First-principles data

compound & symmetry & case & method & result \\
\hline
InAlSb2 & R3m & (11-20) surface, 4.5 Å film & DFT (PBEsol) & theoretical band gap 1.2 eV \\
Al$_2$CS & R3m, rhombohedral & - & MACE-MPA-0 (machine-learned potential) & cell volume per atom 16 A^3/atom \\